Relaxed structures from a DFT study of the gas-phase ligand exchange MoO2Br2 + Ga(CH3)3 → MoO2(CH3)Br + Ga(CH3)2Br

They can include metastable forms and fragments. Learned potentials proposed many of the starting structures.

The products' complex (2 Br, 3 C, 1 Ga, 9 H, 1 Mo and 2 O atoms, singlet), relaxed in ωB97X-D3(BJ):
18
pbc="F F F"
Mo 0.544 -1.744 0.653
Br 1.697 -1.431 2.752
Br -0.985 0.436 1.644
O 0.89 -0.635 -0.618
O 1.259 -3.167 0.204
Ga 0.223 1.277 -0.335
C 1.793 2.236 0.313
H 2.297 1.645 1.091
H 1.502 3.202 0.753
H 2.507 2.429 -0.502
C -1.077 1.501 -1.773
H -1.724 2.37 -1.579
H -0.575 1.655 -2.741
H -1.715 0.608 -1.849
C -1.411 -2.496 0.482
H -1.685 -2.728 1.528
H -2.11 -1.743 0.097
H -1.431 -3.414 -0.121

The reactants' complex (2 Br, 3 C, 1 Ga, 9 H, 1 Mo and 2 O atoms, singlet), relaxed in ωB97X-D3(BJ):
18
pbc="F F F"
Mo -1.478 -1.763 -1.344
Br -3.788 -2.266 -1.567
Br -0.163 -3.728 -1.555
O -1.049 -0.679 -2.512
O -1.204 -1.045 0.14
Ga 0.473 0.641 0.51
C 0.507 0.483 2.478
H 0.773 -0.536 2.802
H -0.463 0.749 2.925
H 1.262 1.168 2.901
C -0.577 2.067 -0.366
H -1.504 2.288 0.187
H 0.012 3 -0.402
H -0.838 1.811 -1.405
C 1.794 -0.397 -0.547
H 1.565 -0.423 -1.624
H 2.791 0.064 -0.442
H 1.886 -1.433 -0.18
